{"compound": "Ce4NS3Cl3", "space_group": "Cmc21", "system": "(010) surface, ending in S over 2 Cl", "method": "DFT (r2SCAN)", "change in distance of the outermost S atoms from the slab midplane on relaxation [angstrom]": -0.12}
{"compound": "GaMg₂CuS₄", "space_group": "I-42m", "system": "(001) face, terminated by a half-occupied layer of Mg, with 2 S beneath", "method": "DFT (r2SCAN)", "change in distance of the outermost Mg atoms from the slab midplane on relaxation [angstrom]": -1.96}